Calculated properties

FrNa2SbS4 (I-42m), (100) surface, 11.0 Å film; TASK; electron affinity 2.9 eV
tetragonal Ga4P3Sb(100) slab (I-42m), 11.2 Å film; PBEsol; electron affinity 4.5 eV
rhombohedral Pb5STe4(11-20) slab (R-3m), 9.0 Å film; PBEsol; electron affinity 3.9 eV
rhombohedral MgCd2ZnS4 (magnesium cadmium zinc sulfide) (R3m), (11-20) face, 6.0 Å film; HSE06; electron affinity 3.4 eV
tetragonal Mg-Sn-Bi compound MgSnBi2(110) slab (I-42d), 14.2 Å film; r²SCAN; electron affinity 4.2 eV
rhombohedral SnSe2 (tin selenide) (R-3m), nanosheet, 3 layers; rVV10; electron affinity 5.9 eV [experimental value: SnSe2 (P-3m1): electron affinity 5.18 eV (n-type)]
tetragonal Mg4VO5 (magnesium vanadium oxide) (I4/m), (001) face, 4.2 Å film; r2SCAN+D3(BJ)-ATM (remark: not the ground state); electron affinity 1.6 eV
orthorhombic PtGeS(100) slab (Pca2_1), 8.8 Å film; HSE06; electron affinity 4.6 eV